Simulation summary

## WMo3S2Te6 (space group P3m1), Bi_Te center (site 5 of 6), 1 out of 18
DFT-HSE06 results
calculated gap between filled and empty levels: 0.000 eV

## Ca2HgSn (space group Fm-3m)
DFT-PBEsol results
calculated gap between filled and empty levels: 0.000 eV

## TaSiC2 (space group R3m), neutral V_Ta center, 28-atom host supercell
DFT-r2SCAN results
remark: doubtful: the average over energy may be far from the value at the Fermi level itself, and can even change the other way
density of states within about 0.4 eV of the Fermi level: 0.235 states/eV per atom

## stannite Cu2ZnGeSe4, Ga_Cu center, 1 out of 8
DFT-r2SCAN results
calculated gap between filled and empty levels: 0.000 eV

## MgZn2Cd2HgTe6 (space group Cm)
PET-OMat-S+D3(BJ) (machine-learned potential) results
shear modulus (Hill average): 14.56 GPa
Young's modulus (Hill average): 39.10 GPa
highest zone-centre vibration of the computed cell: 264.3 cm⁻¹
energy of mixing from Mg3Cd2HgTe6 and Zn3Cd2HgTe6 in the Cm structure: 3.763 meV/atom
Poisson's ratio (Hill average): 0.343
longitudinal speed of sound in a polycrystal: 3.245 km/s

## AgCN4H4 (space group P-1), neutral V_H center (site 4 of 4), 40-atom cell, μi = μi(pure element)
HSE06+D3(BJ) results
remark: doubtful: it includes the strain energy of another functional's geometry
formation energy: 2.01 eV

## Zr4V3N7 (space group R3m)
DFT-r2SCAN results
formation energy: -1.53 eV/atom

## Mo2RhPt (space group P4/mmm), neutral Pt_Rh center, 32-atom host supercell
DFT-PBEsol results
density of states within about 0.4 eV of the Fermi level: 0.761 states/eV per atom

## Ti3VWC5 (space group R3m)
r2SCAN+SOC results
density of states within about 0.4 eV of the Fermi level: 0.350 states/eV per atom

## In6P5As (space group C2)
SevenNet-l3i5 (machine-learned potential) results
bulk modulus: 60 GPa

## Mn2CoSn (110) surface (space group F-43m), slab thickness = 4.2 Å
DFT-PBEsol results
remark: doubtful: the cells may be in different spin or electronic states, so their differences needn't come from the stated change
density of states within about 0.2 eV of the Fermi level: 0.894 states/eV per atom
spin polarisation near the Fermi level: -28.59 %
largest spin moment on one atom: 3.660 μB

## Sr2Ru2As2N (space group C2/m), Sb_As center, 1 out of 8
DFT-PBEsol results
substitution energy: 0.66 eV